Calculations on Si substituting for Al near the a-Al2O3/a-InGaZn4O7 interface (5-coordinated site (all O) in amorphous Al2O3, 0.5 Å away from interface 1) with DFT-r2SCAN (remark: one site in one model; shallow levels aren't counted) yield an equilibrium charge state over the entire bandgap of amorphous InGaZn4O7 of 1 e.